Computed values

crystal; case; method; remark; energy of the transition state less that on the clean surface, both relative to the gas [eV]
the reaction HI* → H* + I* on Ru(0001) precovered with 1.3 dmpd per nm²; 1.59 nm² cell, dmpd: 2,4-dimethylpentadienyl; rev-vdW-DF2; "this method missed its lab check on clean surfaces' barriers; the clean surface's value is doubtful; the saddle is mainly another motion than the bond's breaking; the clean surface's cell may differ in width"; 0.20
reaction Ir(cod)(Cp)* → Ir(cyclo[CCHCHCHCH])(cod)* + H* on Ir(211) precovered with 7.7 NH per nm²; 1.82 nm² cell, cod: 1,5-cyclooctadiene; rev-vdW-DF2; "this method missed its lab check on clean surfaces' barriers; the clean surface was searched harder than the layer; the clean surface's value is doubtful; it binds differently on the clean surface"; 2.63
reaction Ru(Me-amd)2(CO)2* → Ru(Me-amd)(CO)2* + Me-amd* on Al-terminated RuAl(100) precovered with 13.6 H per nm²; 1.61 nm² cell, Me-amd: N,N'-dimethylacetamidinate; rev-vdW-DF2; "this method missed its lab check on clean surfaces' barriers; the barrier may be far too high, as the path may not begin at the reactant's lowest pose; the clean surface was searched harder than the layer; DFT didn't follow the whole path; the clean surface's value is doubtful; it binds differently on the clean surface"; -1.17
the reaction Al(CH3)2Cl* → Al(CH3)Cl* + CH3* on Al/Ni-terminated NiAl(110) precovered with 2.4 dmap per nm²; 1.64 nm² cell, dmap: 1-dimethylamino-2-propoxide; optB88-vdW//rev-vdW-DF2; "the same calculation in rev-vdW-DF2 missed its lab check on clean surfaces' barriers; the layer has a lower arrangement that the search missed; the barrier may be too high, as the path starts above the reactants' lowest state; the layer rearranges into a higher form than its reference, and a lower one may exist; the clean surface's cell may differ in width"; 0.56
SiH2I2* → SiH2I* + I* step on Si-terminated t-MoSi2(112) at a PF3 precoverage of 4.0 nm⁻²; 1.24 nm² surface supercell; optB88-vdW//rev-vdW-DF2; "the same calculation in rev-vdW-DF2 missed its lab check on clean surfaces' barriers; the layer has a lower arrangement that the search missed; the surface itself rearranges; counts from the reactant's rearranged layer; the top may be too high, as its layer is in a higher form than the reactant's; the search may have missed a lower arrangement of the layer; only an estimate, as no saddle converged; it binds differently on the clean surface"; 0.20
surface reaction BH3* → BH2* + H* over Rh(111) in the presence of 1.9 adsorbed acac groups per nm²; 1.57 nm² cell, acac: acetylacetonate; r²SCAN+rVV10//rev-vdW-DF2; "the same calculation in rev-vdW-DF2 missed its lab check on clean surfaces' barriers; the slab's lower magnetic state isn't used; the clean surface's cell may differ in width"; 0.14
the reaction Ni(CO)4* → Ni(CO)3* + CO* on Ni/Si-terminated NiSi(111) precovered with 6.9 CO per nm²; 1.16 nm² cell; r²SCAN+rVV10//rev-vdW-DF2; "the same calculation in rev-vdW-DF2 missed its lab check on clean surfaces' barriers; the surface itself rearranges; the layer rearranges into a higher form than its reference, and a lower one may exist; it binds differently on the clean surface; the clean surface's value is doubtful"; 0.96
surface reaction RuF5* → RuF4* + F* on the (110) face of CsCl-type RuSi with mixed Ru–Si termination and 3.1 preadsorbed N(CH3)2 per nm²; 0.97 nm² surface supercell; optB88-vdW//rev-vdW-DF2; "the same calculation in rev-vdW-DF2 missed its lab check on clean surfaces' barriers; the saddle has no imaginary mode on a rigid slab; the clean surface's value is doubtful"; -0.77
reaction Mo(CH2CHCH2)Cp(CO)2* → Mo(CH2CHCH2)(CO)2* + (Cp)* on Mo(110) precovered with 4.6 O per nm²; 1.75 nm² surface supercell; RPBE//rev-vdW-DF2; "the barrier may be too high, as the path starts above the reactants' lowest state; DFT didn't follow the whole path; the clean surface's value is doubtful"; 1.43
reaction Ti(N(CH3)2)3(Cp)* → Ti(N(CH3)2)2(Cp)* + N(CH3)2* on Si-terminated C54-TiSi2(111) precovered with 7.7 CH3 per nm²; 1.82 nm² surface supercell; RPBE//rev-vdW-DF2; "the barrier may be too high, as the path starts above the reactants' lowest state; the surface itself rearranges; the layer rearranges into a higher form than its reference, and a lower one may exist; it binds differently on the clean surface"; 2.80
decomposition of adsorbed SiI2 to adsorbed SiI and adsorbed I on silicon-terminated TaSi2(10-12) with 15.7 preadsorbed silicon atoms per square nanometer; 1.53 nm² surface supercell; rev-vdW-DF2; "this method missed its lab check on clean surfaces' barriers; the barrier may be too high, as the path starts above the reactants' lowest state; counts from the reactant's rearranged layer; the top may be too high, as its layer is in a higher form than the reactant's; the layer is metastable; the clean surface's value is doubtful"; 0.20
Nb(CH3)3Cl2* dissociation into Nb(CH2)(CH3)2Cl2* and H* on Si-terminated NbSi2(10-12) with 7.8 preadsorbed Cl atoms per nm²; 1.53 nm² surface supercell; rev-vdW-DF2; "this method missed its lab check on clean surfaces' barriers; the layer has a lower arrangement that the search missed; the surface itself rearranges; the layer rearranges into a higher form than its reference, and a lower one may exist; it binds differently on the clean surface"; 2.44